Computed values

r²SCAN gives a (110)-oriented surface of monoclinic CrF8Sc2 (C2/m, No. 12) (10.2 Å thick film) a total magnetic moment per atom of 0.36 Bohr magnetons per atom.
PBEsol predicts that a (001)-oriented surface of orthorhombic CrB4 (chromium tetraboride) (Pnnm, No. 58) (7.1 Å thick film) has a total magnetic moment per atom of 0.10 Bohr magnetons per atom.
r²SCAN predicts that a (010)-oriented surface of orthorhombic Al2O5V (Cmcm, No. 63) (9.3 Å thick film) has a total magnetic moment per atom of 0.12 Bohr magnetons per atom.
r²SCAN gives a (101)-oriented surface of tetragonal Co2Ni4Zr (I4/mmm, No. 139) (11.0 Å thick film) a total magnetic moment per atom of 0.70 Bohr magnetons per atom.
r²SCAN gives tetragonal Fe3NiPt2 (P4/mmm, No. 123) a total magnetic moment per atom of 1.79 Bohr magnetons per atom.
PBEsol gives the (110) surface of Pt5Ni4 (I4/mmm) (17.0 Å film) a total magnetic moment per atom of 0.50 Bohr magnetons per atom.
HSE06 gives a (110)-oriented surface of tetragonal Fe5Si (P4/mmm, No. 123) (7.9 Å thick film) a total magnetic moment per atom of 2.32 Bohr magnetons per atom.
HSE06 gives a (110)-oriented surface of tetragonal Co2Pt (I4/mmm, No. 139) (9.3 Å thick film) a total magnetic moment per atom of 1.55 Bohr magnetons per atom.